{"formula": "Fe₇SiO₁₂", "sg": "No. 43", "xc": "r2SCAN+U", "remark": "the magnetic order is undecided", "largest atomic moment [μB]": 3.95, "magnetisation [T]": 0.22, "lead of parallel spins over the best other order [meV per magnetic atom]": -136}
{"formula": "InThMo₂N₅", "sg": "No. 123", "xc": "r²SCAN", "density [g/cm³]": 8.17, "energy above competing phases [meV/atom]": 277, "cohesive energy [eV/atom]": 5.43, "states at Fermi level [per eV per atom]": 0.36}
{"formula": "cobalt chromite spinel", "xc": "r²SCAN", "density [g/cm³]": 5.24, "energy above competing phases [meV/atom]": -42, "cohesive energy [eV/atom]": 5.42, "expt.": "density = 5.14 g/cm³ (298 K)"}
{"formula": "IrN2", "sg": "Pa-3", "xc": "r²SCAN", "shear modulus [GPa]": 135, "Young's modulus [GPa]": 355}
{"formula": "Sc₃N₂", "sg": "No. 164", "case": "spin-paired calculation", "xc": "r²SCAN", "volume [Å³/atom]": 14.1}
{"formula": "Sr₂CuNiCoFeN₄", "sg": "No. 99", "xc": "r²SCAN", "remark": "the magnetic order is undecided", "magnetic moment [μB/atom]": 0.01}
{"formula": "Mo₃Re₂C₄", "sg": "No. 194", "xc": "r²SCAN", "bulk modulus [GPa]": 382}
{"formula": "Ba2CaRuSb3", "sg": "Cmcm", "xc": "r²SCAN", "formation energy [eV/atom]": -0.70}
{"formula": "LaTh2Mn3C6", "sg": "Amm2", "xc": "PBEsol", "shear modulus [GPa]": 85, "Young's modulus [GPa]": 218}
{"formula": "Cs₂HgTe", "sg": "No. 225", "xc": "r2SCAN+rVV10", "density [g/cm³]": 5.68, "energy above competing phases [meV/atom]": 12, "cohesive energy [eV/atom]": 2.14}
{"formula": "Co₄NiIr₅", "sg": "No. 10", "xc": "r²SCAN", "formation energy [eV/atom]": 0.04}
{"formula": "lithium iodide (LiI)", "sg": "No. 225", "xc": "r²SCAN", "formation energy [eV/atom]": -1.37, "expt.": "formation enthalpy = -271 kJ/mol (cubic)"}